Zn5V4 (I4/mmm, tetragonal) was studied in r2SCAN, where its shear modulus equals 59 GPa and its elastic modulus (E) equals 150 GPa.

TaFeBa4O8 (Cmmm, orthorhombic) was studied in r2SCAN+U, where its mass density equals 6.85 g/cc and its E_hull (compound itself excluded from the hull) equals -36 meV atom⁻¹.

Within r2SCAN, the (100) surface of SnS2 (Fd-3m) is found to have a γ_surf of 0.39 J/m2.

Within r2SCAN, WZrO4 (I41/amd, tetragonal) is found to have a formation enthalpy of -2.73 eV per atom.

Within PBEsol, GaCoMg (Imma, orthorhombic) is found to have an incompressibility of 113 GPa.

CdNi3Ge2 (P6/mmm, hexagonal) was studied in PBEsol+DMFT at 600 K with a fixed double counting, paramagnetic, where its paramagnetic DMFT band gap equals 0.0 eV, its mass renormalisation factor within DMFT equals 1.23, its DMFT Sommerfeld coefficient Cel/T per formula unit equals 9.1 mJ/(mol K²), its largest equal-time local moment along one axis in DMFT equals 0.95 μ_B and its maximum single-axis long-lived local moment of the paramagnetic phase from DMFT equals 0.05 μ_B.

Within r2SCAN+rVV10, Cs3PrSb2O6 (P-3m1) (remark: 4f moments left out) is found to have a magnetization M of 0.00 μB/atom.

Within r2SCAN, Ga3FeTc2 (P4/mmm, tetragonal) is found to have an incompressibility of 167 GPa.